Computed values

thermal Rh ALD on Rh(111) using Rh(EtCp)(chd) and HCOOH, doses: 10 Pa for 2 s then 100 Pa for 10 s, with 5 s purges, chd: 1,3-cyclohexadiene | a mean-field microkinetic model on rev-vdW-DF2 (worse than guessing on published processes) (remark: this model missed its lab check; the model has no sink for the precursor's carbon, so any that stays limits growth; no growth of Rh, with solid C favoured; that may be false, as this functional puts deposition too far uphill) | net Rh GPC at 400 °C: 0.011 atoms/nm²